crystal  case  method  shortest bond from adsorbate C to surface Pt [Å]
CoCp(CO)2 adsorbed on bare Pt(111)  molecular adsorption, coverage 0.94 nm⁻²  rev-vdW-DF2  1.99